## wurtzite aluminium nitride [P63mc], cadmium at the aluminum position (CdAl), charge -1, atom: N with 3 Al at 1.83 to 1.84 Å and 1 Cd at 2.17 Å, 2.2 Å from the defect
DFT (r2SCAN) results
ground-state q_Bader(N): -2.21 e
Δq_Bader(N) relative to the pristine bulk: 0.19 e